HSE06 gives tetragonal AgCuIn2Te4 in I-4 a calculated E_gap of 0.99 eV.

PBEsol gives Ba2PdLi in R3m (on the lattice of Ba2NiLi) a lowest Γ-point phonon frequency excluding acoustic modes (imaginary reported as negative) of 47.13 1/cm.

r2SCAN gives trigonal HfTaN in P3m1 a bulk resistivity × MFP, basal plane of 27.13 10⁻¹⁶ Ω m² and a ρλ figure of merit for c-axis transport of 19.86 10⁻¹⁶ Ω m².

HSE06 predicts that tetragonal CaCuTeF in P4/nmm ((001) biaxial strain, ε = +1.5%) has a lowest Γ-point phonon frequency excluding acoustic modes (imaginary reported as negative) of 45.55 1/cm.

r2SCAN gives BaMgOPo in P63mc (+2% biaxial strain in the (0001) plane) a volume of 29.3 A^3/atom.

HSE03 predicts that BaCuZnSn in R3m has a D(E) averaged from about 0.2 eV below to about 0.2 eV above E_F of 0.563 states/eV per atom and a mean Fermi speed of 4.930 10⁵ m/s.

r2SCAN predicts that tetragonal Rb2CdZrO4 in I-4 has a D_calc of 4.558 g/cm3, an average nearest-neighbor distance ⟨d_NN⟩ of 2.226 Å, a lattice constant a of 6.195 Å, a lattice constant c of 8.326 Å and a mean distance between the rubidium site and the 4 closest atoms of 2.883 Å.

PET-OMat-S (machine-learned potential) gives CrB-type VB in Cmcm an E_form of -0.84 eV/atom. Measurements on it find a formation enthalpy of -138.49 kJ/mol (298 K).

LAK gives rock-salt SnAs in Fm-3m a D(E) averaged from about 0.4 eV below to about 0.4 eV above E_F of 0.333 states/eV per atom.

r2SCAN+D3(BJ) predicts that tetragonal Na2AlGaS4 in I-4 has a static ε_r of 7.6.

vdW-DF-C09 gives rhombohedral CdZnSeTe in R3m a lowest Γ-point phonon frequency excluding acoustic modes (imaginary reported as negative) of 14.68 1/cm.

r2SCAN predicts that Ruddlesden-Popper Ba2SnO4 in I4/mmm has a highest Γ-point phonon frequency of the simulation cell of 712.8 1/cm.

HSE06 predicts that orthorhombic NbMo7 in Cmmm has a volume of 15.7 A^3/atom.

r2SCAN predicts that orthorhombic SnPb3STeSe2 in Pmm2 (uniaxially strained by -1% along [100]) has a lattice constant a of 4.319 Å, a b-axis lattice constant of 8.767 Å, a lattice constant c of 6.328 Å, a D_calc of 7.332 g/cm3, an average nearest-neighbor distance ⟨d_NN⟩ of 2.928 Å and a minimum first-shell distance around Se of 2.995 Å.

HSE06 gives CrSi2 in Fddd a lowest Γ-point phonon frequency excluding acoustic modes (imaginary reported as negative) of 187.6 1/cm.

GW (G₀W₀@r2SCAN) predicts that monoclinic ZnAl2ZrN4 in Pm has a calculated E_gap of 3.81 eV.